First-principles data

With DFT-r2SCAN, we obtain for the (114) surface of V6IrSi (P-4m2) a surface energy of 2.99 J/m².

Calculations on a (111) slab of La3Cu3BiSb3 (C2, No. 5) with DFT-r2SCAN (remark: may be polar) yield a surface energy of 0.99 J/m².

Calculations on a (02-21) slab of KBiO3 (R-3c, No. 167) with DFT-r2SCAN (remark: perhaps lowered by a distortion) yield a surface energy of 0.88 J/m².

Calculations on a (100) slab of InSb3O6 (P21/c, No. 14) with r2SCAN+rVV10 yield a surface energy of 0.45 J/m².